Calculated properties

Task: estimate the HSE06 result for Al3Cu2 [P-3m1, No. 164] (remark: without LO-TO splitting).
Answer: maximum zone-center phonon frequency (no LO-TO splitting) 347 cm⁻¹

Q: What does PET-OMat-S (machine-learned potential) give for NiPd [R-3m, No. 166] (in the unit cell of NiCu) (remark: without LO-TO splitting)?
A: The maximum zone-center phonon frequency (no LO-TO splitting) is 369 cm⁻¹.

Q: What does rVV10 give for HfSSe3Sn [P3m1, No. 156] (at 1.5 gigapascals) (remark: without LO-TO splitting)?
A: The maximum zone-center phonon frequency (no LO-TO splitting) is 284 cm⁻¹.

Task: estimate the r²SCAN result for AlAsGaN [Pmn2_1, No. 31] (remark: without LO-TO splitting).
Answer: maximum zone-center phonon frequency (no LO-TO splitting) 660 cm⁻¹

Q: What does r²SCAN+D3(BJ) give for Cu2S4V [P-42m, No. 111] ((001) plane strained biaxially by +0.8%) (remark: without LO-TO splitting)?
A: The maximum zone-center phonon frequency (no LO-TO splitting) is 470 cm⁻¹.

Q: What does r²SCAN give for Ta2O5 [Pmmn] (-2% biaxial strain in the (001) plane) (remark: without LO-TO splitting)?
A: The maximum zone-center phonon frequency (no LO-TO splitting) is 1065 cm⁻¹.

Task: estimate the HSE06 result for Pt2VW [Cmmm, No. 65] (remark: without LO-TO splitting).
Answer: maximum zone-center phonon frequency (no LO-TO splitting) 239 cm⁻¹

Q: What does PET-MAD-S 1.6+D3(BJ) (machine-learned potential) give for NbO4Sb [Cmc2_1, No. 36] ((001) plane strained biaxially by +1.6%, remaining dimensions unchanged) (remark: without LO-TO splitting)?
A: The maximum zone-center phonon frequency (no LO-TO splitting) is 853 cm⁻¹.

Task: estimate the HSE06 result for AuPt5 [P4/mmm, No. 123] (at 10 gigapascals) (remark: without LO-TO splitting).
Answer: maximum zone-center phonon frequency (no LO-TO splitting) 210 cm⁻¹

Q: What does PBEsol give for LiO2V [P6_3/mmc, No. 194] (in the unit cell of LiNbO2) (remark: without LO-TO splitting)?
A: The maximum zone-center phonon frequency (no LO-TO splitting) is 666 cm⁻¹.

Task: estimate the Stillinger-Weber (force field) result for Cd2Zn3S2Se3 [Imm2] (remark: without LO-TO splitting).
Answer: maximum zone-center phonon frequency (no LO-TO splitting) 440 cm⁻¹

Q: What does PBEsol give for Pb3ZnSe3Te [R3m] (remark: doubtful: this method may have relaxed the cell to another structure than the given one; without LO-TO splitting)?
A: The maximum zone-center phonon frequency (no LO-TO splitting) is 150 cm⁻¹.

Task: estimate the r²SCAN result for Lu3SeP2 [Immm] (remark: without LO-TO splitting).
Answer: maximum zone-center phonon frequency (no LO-TO splitting) 322 cm⁻¹

Task: estimate the r²SCAN result for Ti4N [Cmmm] (remark: without LO-TO splitting).
Answer: maximum zone-center phonon frequency (no LO-TO splitting) 589 cm⁻¹

Q: What does HSE06 give for KLaRbTe4Y [P2/m, No. 10] (remark: without LO-TO splitting)?
A: The maximum zone-center phonon frequency (no LO-TO splitting) is 166 cm⁻¹.

Q: What does PBEsol give for As2SiZn [R3m, No. 160] (at 1.5 gigapascals) (remark: without LO-TO splitting)?
A: The maximum zone-center phonon frequency (no LO-TO splitting) is 434 cm⁻¹.

Task: estimate the PBEsol result for BrI3N4Th4 [I4mm, No. 107] (remark: without LO-TO splitting).
Answer: maximum zone-center phonon frequency (no LO-TO splitting) 658 cm⁻¹

Task: estimate the rVV10 result for BaO6SSe [R3, No. 146] ((0001) plane strained biaxially by +0.8%) (remark: without LO-TO splitting).
Answer: maximum zone-center phonon frequency (no LO-TO splitting) 1166 cm⁻¹

Task: estimate the PBEsol result for wolframite-type GaO4Ta [P2/c, No. 13] (-1% [100] uniaxial strain) (remark: without LO-TO splitting).
Answer: maximum zone-center phonon frequency (no LO-TO splitting) 825 cm⁻¹

Task: estimate the GFN1-xTB (tight binding) result for Al2AsIn2P3 [R3m, No. 160] ((0001) plane strained biaxially by +3%) (remark: without LO-TO splitting).
Answer: maximum zone-center phonon frequency (no LO-TO splitting) 379 cm⁻¹

Q: What does MACE-MPA-0 (machine-learned potential) give for Mn2Ni3Y [P6/mmm, No. 191] (remark: without LO-TO splitting)?
A: The maximum zone-center phonon frequency (no LO-TO splitting) is 301 cm⁻¹.

Task: estimate the PBEsol result for Ni2YZn4 [I4/mmm, No. 139] (remark: without LO-TO splitting).
Answer: maximum zone-center phonon frequency (no LO-TO splitting) 263 cm⁻¹

Q: What does PBEsol give for Br2Mg [I-42d, No. 122] (remark: without LO-TO splitting)?
A: The maximum zone-center phonon frequency (no LO-TO splitting) is 301 cm⁻¹.

Task: estimate the r²SCAN result for BaMgPd2Zn2 [P-3m1, No. 164] ((11-20) plane strained biaxially by +0.5%) (remark: without LO-TO splitting).
Answer: maximum zone-center phonon frequency (no LO-TO splitting) 239 cm⁻¹

Task: estimate the r²SCAN result for Cs2KRbAu4Se4 [Imm2] (remark: without LO-TO splitting).
Answer: maximum zone-center phonon frequency (no LO-TO splitting) 230 cm⁻¹

Q: What does MACE-MPA-0 (machine-learned potential) give for Cu2GaInTe4 [I-4, No. 82] (remark: without LO-TO splitting)?
A: The maximum zone-center phonon frequency (no LO-TO splitting) is 179 cm⁻¹.

Task: estimate the MACE-MPA-0 (machine-learned potential) result for MgMnNi4Au2N2 [I4/mmm] (-3% biaxial strain in the (100) plane) (remark: not the ground state; without LO-TO splitting).
Answer: maximum zone-center phonon frequency (no LO-TO splitting) 618 cm⁻¹

Q: What does r²SCAN give for SnGe7Si4 [P3m1] (remark: without LO-TO splitting)?
A: The maximum zone-center phonon frequency (no LO-TO splitting) is 393 cm⁻¹.

Task: estimate the PET-OMAD-S (machine-learned potential) result for AgGeP [R3m] (remark: without LO-TO splitting).
Answer: maximum zone-center phonon frequency (no LO-TO splitting) 415 cm⁻¹

Q: What does PBEsol give for Fr2CsK3Cl6 [C2/m] (remark: without LO-TO splitting)?
A: The maximum zone-center phonon frequency (no LO-TO splitting) is 143 cm⁻¹.

Task: estimate the PET-OMat-S (machine-learned potential) result for Cd2HgS4Zn [Cm, No. 8] (remark: without LO-TO splitting).
Answer: maximum zone-center phonon frequency (no LO-TO splitting) 296 cm⁻¹

Task: estimate the HSE06 result for Hf2TiC3 [I4/mmm] (remark: without LO-TO splitting).
Answer: maximum zone-center phonon frequency (no LO-TO splitting) 728 cm⁻¹